1. monoclinic hafnium dioxide in P2₁/c, monoclinic, N–vacancy complex (N(O)–Vac(O)): HSE06 hybrid DFT (remark: the host may rearrange around N_O–v_O(+7); N_O–v_O(+7) may not be converged) total magnetic moment in charge state +7 0 μB
2. alpha-Al2O3 in R-3c, Cl on O's site next to a vacancy of Al: HSE06 hybrid DFT (remark: Cl_O–v_Al can rearrange into a lower defect; another spin is within 0.1 eV) total magnetic moment in charge state +1 1 μB, total magnetic moment in charge state 0 0 μB
3. monoclinic zirconium oxide, Nb–F complex (Nb(Zr)–Fᵢ): HSE06 hybrid DFT (remark: Nb_Zr–F_i can rearrange into a lower defect) total magnetic moment in charge state +1 1 μB, total magnetic moment in charge state 0 0 μB, total magnetic moment in charge state -1 1 μB, total magnetic moment in charge state -2 2 μB
4. ordered Hf₀.₅Zr₀.₅O₂ in Pc, monoclinic, Ga–Ti complex (Ga(Hf)–Ti(Hf)), alloy in an ordered configuration: HSE06 hybrid DFT (remark: the host may rearrange around Ga_Hf–Ti_Hf(+1)) total magnetic moment in charge state +1 2 μB
5. wurtzite gallium(III) nitride in P6₃mc, hexagonal, As–S complex (As(N)–S(N)): HSE06 hybrid DFT total magnetic moment in charge state +2 1 μB, total magnetic moment in charge state +1 0 μB
6. diamond cubic silicon, Au–Na complex (Au(Si)–Naᵢ): HSE06 hybrid DFT (remark: another spin is within 0.1 eV) total magnetic moment in charge state +1 1 μB, total magnetic moment in charge state 0 0 μB
7. 4H-silicon carbide in P6₃mc, hexagonal, Ti–vacancy complex (Ti(Si)–Vac(Si)): HSE06 hybrid DFT (remark: Ti_Si–v_Si can rearrange into a lower defect) total magnetic moment in charge state -2 2 μB, total magnetic moment in charge state -3 1 μB